First-principles data

At the RPA@r2SCAN level, ordered PbS0.5Te0.5 (space group C2/m, No. 12) (remark: doubtful: differences from other cells or methods may come from unequal k-meshes, smearings or other settings) shows a configurational energy (I41/amd ordering taken as zero) of -54.62 meV per atom.
According to PBEsol+D3(BJ), sodium bismuth sulfide (space group Pmmn, No. 59) (remark: doubtful: it includes the strain energy of another functional's geometry) has a configurational energy (I41/amd ordering taken as zero) of -2.194 meV per atom.
According to LDA, ordered CdS0.5Se0.5 (space group Pmmn, No. 59) (remark: doubtful: it includes the strain energy of another functional's geometry) has a configurational energy (I41/amd ordering taken as zero) of -2.689 meV per atom.